First-principles data

tetragonal SCBO(101) slab (space group I-42m), CuO<sub>2</sub>-terminated, with O beneath and, on the other side, O-terminated, with Cu beneath | r²SCAN | mean surface energy 0.54 J/m² | filled surface states above valence top 0.17 eV | empty surface states below conduction bottom 0.44 eV | mean tensile surface stress averaged over directions 0.0 N/m
beta-gallium selenide, nitrogen at the selenium position | r2SCAN+rVV10 with HSE06 band edges | zero phonon line (electron capture at charge 0) 1.66 eV | relaxation energy (electron capture at charge 0) 0.18 eV | mean phonon energy (electron capture at charge 0) 29 meV | lower bound on the Huang Rhys factor (electron capture at charge 0) 6.1 | classical barrier to nonradiative capture (electron capture at charge 0) 3.14 eV | emission peak if radiative (electron capture at charge 0) 1.48 eV
monoclinic InAl<sub>2</sub>P<sub>3</sub> (space group Cc), cobalt at the indium position, under the most favorable growth conditions for the defect | r2SCAN with HSE06 band edges | formation energy with Fermi level at valence band top (charge +2) 2.12 eV | formation energy with Fermi level at valence band top (charge +1) 1.80 eV | formation energy with Fermi level at valence band top (charge 0) 2.11 eV | formation energy with Fermi level at valence band top (charge -1) 2.86 eV | formation energy with Fermi level at valence band top (charge -2) 5.23 eV
monoclinic Ba<sub>2</sub>V<sub>2</sub>Te<sub>2</sub>O<sub>11</sub>(100) slab (space group P2<sub>1</sub>/m), terminated by O (out of VO), with O, V (out of VO) and O beneath | r²SCAN | filled surface states above valence top 0.81 eV | tensile surface stress averaged over directions -0.1 N/m